{"formula": "a-InGaZnO4 (cooling rate 270 K/ps)", "case": "O atom (bonded to 1 In, 1 Ga and 2 Zn at 1.95 to 2.25 Å), defect-free quenched configuration #5", "xc": "LAK on r2SCAN geometries", "remark": "such values missed their lab check; a learned potential made the glass", "¹⁷O quadrupolar coupling constant C_Q [MHz]": 1.78}